DFT results

Calculations on the reaction MoH2Cp2* → MoHCp2* + H* on Mo(110) precovered with 4.6 NH per nm² (slab cell with a surface area of 1.75 nm²) with harmonic transition-state theory on r2SCAN+rVV10//rev-vdW-DF2 (remark: the same calculation in rev-vdW-DF2 missed its lab check on clean surfaces' barriers; may be too fast, as any rise to the separated fragments isn't counted) yield a log10(k1/s⁻¹), forward step, T = 200 °C of 11.5, a log10(k1/s⁻¹), forward step, T = 300 °C of 11.9, a log10(k1/s⁻¹), forward step, T = 400 °C of 12.1 and a log10 of the reactive sticking probability at 300 °C, assuming no blocking by the layer of 0.0.
With harmonic transition-state theory on RPBE//rev-vdW-DF2, we obtain for the step H₂* + F* → HF* + H* on the (0001) facet of Ru a log10 of the forward rate constant in s⁻¹ at 200 °C, per site at unit coverages of 8.8, a log10 of the forward rate constant in s⁻¹ at 300 °C, per site at unit coverages of 9.4, a log10 of the forward rate constant in s⁻¹ at 400 °C, per site at unit coverages of 9.8 and a base-10 logarithm of the per-site reverse rate constant in s⁻¹ at 300 °C and unit coverages of 8.5.